Computed values

With r2SCAN+rVV10, we obtain for anatase-phase TiO₂ in which 1 La and 1 V replace Ti atoms in a cell of 8 formula units (lowest arrangement found, stress-free, space group Cm) (remark: not checked against measurements) a length of the shortest cell axis of 3.724 angstrom, a second-largest lattice parameter of 3.815 angstrom, a lattice constant along the longest crystallographic axis of 10.556 angstrom, a cell volume divided by the number of formula units of 37.47 Å3 and a maximum atomic offset with respect to the ideal structure of 0.67 angstrom.

With r2SCAN on r2SCAN+rVV10 geometries, we obtain for one NH3 molecule in amorphous SiOC (9 at.% C, no H, modeled as Si₄₂C₁₀O₆₄) (at one cell's lowest site, centred 2.19 Å from the nearest atom of the undisturbed glass, closest contact N to Si 1.98 Å) (remark: not checked against measurements; the glass is a bond-switching model; for the intact gas, which may also react with the glass) a solution energy (relative to the free gas, negative if bound) of -0.64 eV.

With LDA, we obtain for rutile-type TiO₂ with 2 substitutional Al on the Ti sublattice and 1 vacancy on the O sublattice per 8-formula-unit cell (lowest arrangement found, (001) film at -2% biaxial strain, space group Cm, the ideal rutile cell's axes a ≤ b, single domain at 0 K and fixed strain) (remark: the same calculation in r2SCAN+rVV10 missed its lab check; undoped rutile TiO2 comes out much too soft) a relative permittivity normal to the film between −1 and +1 MV/cm of 62.2, an induced polarization along the film normal at E = 1 MV/cm (stiffer bias polarity) of 5.22 μC cm⁻² and an out-of-plane Wst at 1 MV/cm (stiffer field polarity) of 2.56 J/cm³.

With r2SCAN+rVV10//rev-vdW-DF2, we obtain for the dissociation step O₂(a) → 2 O(a) on Rh(111) bearing an adlayer of 1.9 EtCp per square nanometre (1.57 nm² cell) (remark: not checked against measurements; the slab's lower magnetic state isn't used) a reaction energy with each species adsorbed separately of -2.45 eV.

Calculations on the second transition state in the aqueous cleavage of the Si-O bond of Si(CH3)(OH)2-OSiH3 (a cluster model of a low-k organosilicate) by NH2O⁻ (3 further explicit waters, etchant at 1 mol/L, associative path; at this point: Si-O breaks) with ωB97M-V/SMD//B3LYP-D4 yield a WBI(Si–O_leaving) of 0.20, an IAO partial charge of the central Si of 1.78 e and an intrinsic atomic orbital (IAO) charge of the departing oxygen of -1.06 e.

With ωB97X-D3(BJ), we obtain for gaseous Ti(OiPr)4 (name: tetraisopropoxotitanium (TTIP)) a zero-point energy correction of 10.783 eV.

With r2SCAN+rVV10, we obtain for a Cl atom (bonded to 3 Ru of the surface; one of 2 alike) of the adsorbed product of the step WCl4* → WCl3* + Cl* (earlier: WCl5 dissociates at its bond to Cl) on pristine ruthenium (0001) substrate (coverage 0.99 per nm²) (remark: the product may have lower forms) a shortest Cl(adsorbate)–Ru(surface) bond length of 2.47 angstrom, a distance from Cl to the farthest surface Ru atom bonded to it of 2.49 angstrom and a height h above the top non-H atom of the adsorbate-free slab of 1.9 angstrom.

Calculations on a rearranged form of bare C54-TiSi2(001), after adsorbing 7.7 Cl per nm² (1.57 nm² cell) with rev-vdW-DF2//r2SCAN+rVV10 (remark: a rebuilt layer, which a real surface needn't reach) yield a Φ of 5.61 eV and a work-function difference, modified minus unmodified surface of 1.02 eV.